DFT results

Formula, Symmetry, System, Method, Remark, Surface energy [J/m²]
α-Fe6Ga5, -, (31-1) facet, r2SCAN meta-GGA, -, 1.74
HgAlI4, "P-1, triclinic", (101) facet, r2SCAN+rVV10, -, 0.14
MnCoP, "Pnma, orthorhombic", (100) facet, r2SCAN meta-GGA, -, 1.97
Cd2GeS4, "I-42m, tetragonal", (101) facet, r2SCAN meta-GGA, -, 0.32
CoIn31Sn16Se16, "P2, monoclinic", (100) facet, r2SCAN+rVV10, -, 0.61
Rh2O3(II)-type Ga2O3, -, (100) facet, r2SCAN meta-GGA, -, 1.35
Ba3MgRu2O9, "P63/mmc, hexagonal", (20-21) facet, r2SCAN meta-GGA, may be polar, 1.23
V6GaSn, "Pm-3, cubic", (210) facet, r2SCAN meta-GGA, -, 2.10
AgUF6, "P42/mcm, tetragonal", (110) facet, r2SCAN+rVV10, -, 0.30
Sr3MnN3, "P63/m, hexagonal", (20-21) facet, r2SCAN meta-GGA, -, 0.80
Ag2HgSiO4, "I-4, tetragonal", (001) facet, r2SCAN meta-GGA, perhaps lowered by a distortion, 0.88
LiFeSi3O8, "P-1, triclinic", (11-1) facet, r2SCAN+U, perhaps lowered by a distortion, 1.11
CaNi5B2, Immm, "(103) surface, no spin", r2SCAN meta-GGA, -, 1.83
Cs2GeSe3, "C2/m, monoclinic", (001) facet, r2SCAN+rVV10, -, 0.24
Ti5Al2C3, R-3m, (01-15) surface, r2SCAN meta-GGA, -, 2.24
CdBe4Te5, "I-4m2, tetragonal", (101) facet, r2SCAN meta-GGA, may be polar, 0.44